Computed values

| compound | case | theory | remark | binding energy to the surface (negative if bound) [eV] |
|---|---|---|---|---|
| NH adsorbed on β-Si3N4(0001) with 6.0 NH2 and 6.0 NH per nm² | molecular adsorption, coverage 0.67 nm⁻² | HSE06-D3//r2SCAN+rVV10 | not checked against measurements; at best metastable, as a reacted form is lower in r2SCAN+rVV10 | -1.30 |